rock-salt RaSe (Fm-3m): theory against experiment

Density: calculated: DFT-r2SCAN 6.311 g/cm³; r2SCAN+rVV10 6.43 g/cm³ | experiment: 6.43 g/cm³
Lattice constant a: calculated: DFT-r2SCAN 6.847 Å | experiment: 6.8 Å